Task: estimate the DFT (r2SCAN) result for Co₂Si₂Yb (space group I4/mmm, no. 139).
Answer: ΔE_f -0.68 eV atom⁻¹

Task: estimate the the Bethe-Salpeter equation (on r²SCAN's bands) result for NNa₂O₂V (space group C2/c, no. 15).
Answer: lowest singlet exciton binding energy from the Bethe–Salpeter equation 1.133 eV, energy of the first bright exciton relative to the lowest singlet exciton 2 meV, energy of the first non-dark singlet exciton relative to the lowest singlet 2 meV, total oscillator strength per unit volume of the lowest-energy bright exciton 3.18 per nm³, oscillator strength of the first bright exciton along its strongest polarization direction 9.5 per nm³ and singlet–triplet exchange splitting of the lowest exciton 125.4 meV

Task: estimate the DFT (PBEsol) result for Zr4Nb5Al3 (space group Amm2).
Answer: ΔE_f -0.21 eV atom⁻¹

Task: estimate the DFT (r2SCAN) result for NaTiF5 (space group C2/c).
Answer: cell volume per atom 14.5 Å³ per atom